1. YbTe (Fm-3m): HSE06 (remark: 4f levels left out) theoretical band-gap energy 1.95 eV; vs lab value: band gap = 2.0 eV